TlCdAsS3 (Cmce), (001) surface by DD-RSH-CAM, with the vacuum from r²SCAN+rVV10 -> ionization energy (IE) calculated with the DD-RSH-CAM hybrid functional 5.04 eV, DD-RSH-CAM electron affinity 2.39 eV